Q: What does r2SCAN give for Sc<sub>3</sub>InO (space group Pm-3m)?
A: The N_3d(E<sub>F</sub>) of Sc in states/(eV·Sc atom) is 0.99, the N_5s(E<sub>F</sub>) of In in states/(eV·In atom) is 0.00, the N_5p(E<sub>F</sub>) of In in states/(eV·In atom) is 0.020 and the N_2p(E<sub>F</sub>) of O in states/(eV·O atom) is 0.046.

Task: estimate the r2SCAN result for Mg5IrPt4 (space group P4/mmm).
Answer: N_5d(E<sub>F</sub>) of Ir in states/(eV·Ir atom) 0.33 and N_5d(E<sub>F</sub>) of Pt in states/(eV·Pt atom) 0.26